Calculated properties

Crystal  Space group  Functional  Electron effective mass [m_e]
SrPbBi4O8  Cm  r²SCAN+D3(BJ)  0.52